Computed values

Q: What does r²SCAN on a learned potential's geometries give for an added hydrogen atom in amorphous W$_{36}$Si$_{14}$N$_{50}$ (averaged over cells) (remark: a learned potential made the glass)?
A: The average hop distance along the lowest-barrier percolating path is 1.9 Å.